[HSE06+D3] O1-NiO2, +2.4% shear, axes [1-100] and [0001]: mean nearest-neighbor separation = 1.846 Å, distance from oxygen to the closest atom in its first coordination shell = 1.846 Å, maximum distance from O to its first-shell neighbors = 1.846 Å